First-principles data

crystal	space group	functional	result
In2Te5	C2/m	PET-OMAD-S+D3(BJ) (machine-learned potential)	shear modulus (Hill average) 17.37 GPa; Young's modulus (Hill average) 44.24 GPa; Poisson's ratio (Hill average) 0.274
Hf2CBi	P63/mmc	SevenNet-0 (machine-learned potential)	shear modulus (Hill average) 47.37 GPa; Young's modulus (Hill average) 125.5 GPa; elastic constant C11 206.0 GPa; elastic constant C12 88.73 GPa; elastic constant C13 78.76 GPa; elastic constant C33 172.2 GPa
Ba2 Cu2 Hf1 S5	C2/m, No. 12	PET-MAD-S 1.6 (machine-learned potential)	shear modulus (Hill average) 30.82 GPa; Young's modulus (Hill average) 78.46 GPa; Poisson's ratio (Hill average) 0.273; longitudinal speed of sound in a polycrystal 4.225 km/s; transverse speed of sound in a polycrystal 2.361 km/s; elastic Debye temperature 278.2 K
As1 Rh1 Zr1	Pnma, No. 62	PET-OMAD-S (machine-learned potential)	shear modulus (Hill average) 81.02 GPa; Young's modulus (Hill average) 211.2 GPa; Poisson's ratio (Hill average) 0.303
As3 Ba2 Cu3 Sr1	R32, No. 155	PET-MAD-S 1.6 (machine-learned potential)	shear modulus (Hill average) 35.24 GPa; Young's modulus (Hill average) 87.57 GPa; highest zone-centre vibration of the computed cell 203.6 cm⁻¹; energy of mixing from SrCuAs and BaCuAs in the P-6m2 structure 8.182 meV/atom; Poisson's ratio (Hill average) 0.243; longitudinal speed of sound in a polycrystal 4.195 km/s
Al1 B1 Ga1 In1 P4	Pm, No. 6	HSE	shear modulus (Hill average) 55.05 GPa; Young's modulus (Hill average) 135.3 GPa; energy of mixing from InAl2BP4 and InGa2BP4 in the Amm2 structure 0.132 meV/atom; Poisson's ratio (Hill average) 0.229; Vickers hardness (empirical estimate) 8.313 GPa; longitudinal speed of sound in a polycrystal 6.479 km/s
MnPd2Au3Ni6	Pmm2	MACE-MPA-0 (machine-learned potential)	shear modulus (Hill average) 30.85 GPa; Young's modulus (Hill average) 86.83 GPa; highest zone-centre vibration of the computed cell 252.2 cm⁻¹; energy of mixing from MnPd5Ni6 and MnAu5Ni6 in the Pmm2 structure -4.786 meV/atom; Poisson's ratio (Hill average) 0.407; longitudinal speed of sound in a polycrystal 4.037 km/s
Cd1 Hg1 Mg4 S4 Se2	Pm, No. 6	PET-OMAD-S (machine-learned potential)	shear modulus (Hill average) 15.69 GPa; Young's modulus (Hill average) 42.84 GPa; highest zone-centre vibration of the computed cell 333.8 cm⁻¹; energy of mixing from HgMg2S2Se and CdMg2S2Se in the R3m structure 0.353 meV/atom; Poisson's ratio (Hill average) 0.365; longitudinal speed of sound in a polycrystal 4.330 km/s
ordered Mg₀.₄Hg₀.₂Zn₀.₄Se	R3m, No. 160	PET-OMat-S (machine-learned potential)	shear modulus (Hill average) 18.22 GPa; Young's modulus (Hill average) 48.42 GPa; elastic constant C11 75.03 GPa; elastic constant C12 33.34 GPa; elastic constant C13 30.67 GPa; elastic constant C33 85.98 GPa
CaPbTe2	P4/mmm	r²SCAN	shear modulus (Hill average) 24.54 GPa; Young's modulus (Hill average) 61.36 GPa; elastic constant C11 73.24 GPa; elastic constant C12 38.78 GPa; elastic constant C13 10.54 GPa; elastic constant C33 101.9 GPa
ordered CuAlSe₀.₅Te₁.₅	C2, No. 5	SevenNet-l3i5 (machine-learned potential)	shear modulus (Hill average) 22.70 GPa; Young's modulus (Hill average) 59.53 GPa; Poisson's ratio (Hill average) 0.311
Fe3Co2Pt4	C2/m	EAM (force field)	shear modulus (Hill average) 50.06 GPa; Young's modulus (Hill average) 139.1 GPa; Poisson's ratio (Hill average) 0.389; longitudinal speed of sound in a polycrystal 4.195 km/s; transverse speed of sound in a polycrystal 1.790 km/s; elastic Debye temperature 258.9 K